Calculated properties

β-Si3N4(0001) with 6.0 NH2 and 6.0 NH per nm², reaction N-H* + SiHCl3 → N-SiHCl2* + HCl (first ligand exchange), 1.50 nm² cell by r2SCAN+rVV10 -> length of the newly formed Si-N bond in the product 1.67 Å